DFT results

Ga substituting for B in CuHg2BSe4 in I-4 (1 in 5) was studied in PET-MAD-S 1.6 (machine-learned potential), where its substitution energy equals -1.4 eV.